{"formula": "copper germanide Cu₃Ge", "sg": "P6₃/mmc, no. 194", "xc": "HSE06 hybrid DFT", "density of states within about 0.4 eV of the Fermi level [states/eV per atom]": 0.213}
{"formula": "U-Ni-Zn compound UNi₄Zn", "sg": "F-43m, no. 216", "xc": "r2SCAN-L", "remark": "doubtful: the average over energy may be far from the value at the Fermi level itself, and can even change the other way", "density of states within about 0.4 eV of the Fermi level [states/eV per atom]": 1.438}
{"formula": "Cu3Au-type Pt₃In", "case": "substitutional Bi impurity at the Pt site (Bi_Pt), 16.7% Bi substitution", "xc": "r2SCAN meta-GGA", "density of states within about 0.4 eV of the Fermi level [states/eV per atom]": 0.418}
{"formula": "calcium lanthanum selenide Ca₂LaSe₃", "sg": "P-3m1, no. 164", "case": "neutral interstitial B atom (Bᵢ), 24-atom host supercell", "xc": "PBEsol+D3(BJ)", "density of states within about 0.4 eV of the Fermi level [states/eV per atom]": 0.234}
{"formula": "lanthanum indium germanide La₃In₄Ge", "sg": "I4/mcm, no. 140", "xc": "HSE06 hybrid DFT", "density of states within about 0.4 eV of the Fermi level [states/eV per atom]": 0.515}
{"formula": "Zr-Pd-Au compound ZrPd₁₄Au", "sg": "P4/mmm, no. 123", "case": "neutral Zr-on-Pd antisite defect (Zr_Pd) (site 5 of 5), 32-atom host supercell", "xc": "r2SCAN+rVV10", "density of states within about 0.4 eV of the Fermi level [states/eV per atom]": 0.793}
{"formula": "Ba-Mg-Pd-Zn compound BaMgPdZn", "sg": "R3m, no. 160", "case": "substitutional Cd impurity at the Mg site (Cd_Mg), 1/8 substitution", "xc": "r2SCAN meta-GGA", "density of states within about 0.4 eV of the Fermi level [states/eV per atom]": 0.527}
{"formula": "strontium rhodium arsenide SrRhAs", "sg": "P6₃/mmc, no. 194", "case": "substitutional Y impurity at the Sr site (Y_Sr), 1/8 substitution", "xc": "r2SCAN+SOC", "density of states within about 0.4 eV of the Fermi level [states/eV per atom]": 0.733}
{"formula": "Ti-Mn-Rh compound Ti₃MnRh₂", "sg": "P4/mmm, no. 123", "case": "substitutional Mo impurity at the Ti site (Mo_Ti) (14-fold site), 1/12 substitution", "xc": "MS-PBEl", "density of states within about 0.4 eV of the Fermi level [states/eV per atom]": 0.806}
{"formula": "V-Al compound V₃Al", "sg": "P4/mmm, no. 123", "case": "substitutional Cr impurity at the vanadium site (Cr_V) (9-fold site), 1/24 substitution", "xc": "HSE06 hybrid DFT", "density of states within about 0.4 eV of the Fermi level [states/eV per atom]": 0.553}
{"formula": "Mg-Y-Au-Zn compound MgY₄AuZn₂", "sg": "R-3m, no. 166", "xc": "HSE12s", "density of states within about 0.4 eV of the Fermi level [states/eV per atom]": 0.596}
{"formula": "As1 Sb2 Se1 Te1", "sg": "C2/m, no. 12", "xc": "r2SCAN+D3(BJ)", "density of states within about 0.4 eV of the Fermi level [states/eV per atom]": 0.147, "energy of mixing from Sb2AsTe2 and Sb2AsSe2 in the C2/m structure [meV/atom]": 15.96}
{"formula": "Zr-Pd-Zn compound Zr₃PdZn₂", "sg": "P4/mmm, no. 123", "case": "neutral Zr-on-Zn antisite defect (Zr_Zn), 24-atom host supercell", "xc": "DFT (PBEsol)", "density of states within about 0.4 eV of the Fermi level [states/eV per atom]": 0.822}
{"formula": "Ag-Zn-Ga compound AgZn₂Ga", "sg": "R3m, no. 160", "case": "substitutional In impurity at the Zn site (In_Zn) (site 1 of 2), 12.5% In substitution", "xc": "r2SCAN meta-GGA", "density of states within about 0.4 eV of the Fermi level [states/eV per atom]": 0.298}
{"formula": "Ba-Au-Ga-Al compound BaAu₂GaAl", "sg": "Cmme, no. 67", "case": "substitutional Cd impurity at the Au site (Cd_Au) (4-fold site), 1/12 substitution", "xc": "HSEsol", "density of states within about 0.4 eV of the Fermi level [states/eV per atom]": 0.439}
{"formula": "Pt7Cu", "sg": "Fm-3m", "case": "Sb substituting for Cu, 1 in 4", "xc": "r2SCAN+SOC", "remark": "doubtful", "density of states within about 0.4 eV of the Fermi level [states/eV per atom]": 1.018}